Calculated properties

Calculations on a Hg substitutional on Al in chalcopyrite silver aluminum disulfide (I-42d) (1-in-8 replacement) with HSE06 hybrid DFT (remark: doubtful: it includes the strain energy of another functional's geometry) yield a substitution energy of 4.16 eV. Calculations on a neutral Hg interstitial in CdHg3ZnS5 (Cm) (30-atom cell, from the pure elements) with r2SCAN meta-GGA yield a formation energy of 1.52 eV. With r2SCAN+rVV10, we obtain for AlRh2Ta (I4/mmm) (remark: doubtful: it includes the strain energy of another functional's geometry) a heat of formation of -0.81 eV atom⁻¹. With r2SCAN meta-GGA, we obtain for a neutral Ti vacancy (site 2 of 2) in Ti2HfCr3N6 (P3m1) (48-atom host supercell) a density of electronic states g(E) within roughly 0.4 eV on either side of the Fermi level of 0.224 states/eV per atom, a degree of spin polarisation around EF of -20.87 %, a total spin magnetic moment of the cell of 31.19 μ_B and a maximum spin magnetic moment on a single atom of 2.502 μ_B. With revM06, we obtain for a neutral Te vacancy (site 2 of 2) in Al2SrTe4 (Cccm) (28-atom host supercell) a calculated width of the largest electronic gap close to EF of 3.010 eV and a calculated energy gap between occupied and unoccupied states of 3.010 eV. With GGA-PBEsol, we obtain for CoTi3Zr3Se2 (P-62m) a heat of formation of -0.82 eV atom⁻¹. With r2SCAN meta-GGA, we obtain for a P substitutional on Se (next to 1 Cd, 1 Mg and 2 Zn) in Zn2CdMgSe4 (Cm) (1-in-16 replacement) a lattice parameter a of 13.67 angstrom, a lattice parameter b of 4.112 angstrom, a c of 7.169 angstrom, a ⟨d⟩ from the doped site to its 4 NNs of 2.409 angstrom and a volume change per atom of -0.716 %. Calculations on Sn4SSe7 (Cm) with r2SCAN-L (remark: doubtful: it includes the strain energy of another functional's geometry) yield a heat of formation of -0.42 eV atom⁻¹. Calculations on neutral Ta on the Fe site in FeTa3 (Pm-3n) (32-atom host supercell) with GGA-PBEsol yield a density of electronic states g(E) within roughly 0.4 eV on either side of the Fermi level of 0.797 states/eV per atom. With HISS, we obtain for a neutral S vacancy (site 6 of 7) in VW3S7Se (P3m1) (36-atom host supercell) a total spin magnetic moment of the cell of 3.149 μ_B and a maximum spin magnetic moment on a single atom of 1.197 μ_B. Calculations on the (11-20) Zr4C2TeSe surface (P-6m2) (8.7 Å slab) with r2SCAN+SOC (remark: doubtful: it includes the strain energy of another functional's geometry) yield a surface formation energy of 1.82 J m⁻². With DFT-LDA, we obtain for a Sn substitutional on In (site 3 of 5) in In5P2Sb3 (Cm) (1-in-15 replacement) (remark: doubtful) a total spin magnetic moment of the cell of 0.000 μ_B and a maximum spin magnetic moment on a single atom of 0.000 μ_B.